Within DFT-LDA, the (001) face of NaCl-type HfC (film 4.7 angstroms in thickness) is found to have an average DOS within approximately ±0.2 eV of the Fermi level of 0.134 states/eV per atom.

The (010) face of PtNiGeSi (space group Pmc21) (film 12.0 angstroms in thickness) was studied in GGA-PBE, where its average DOS within approximately ±0.2 eV of the Fermi level equals 0.489 states/eV per atom.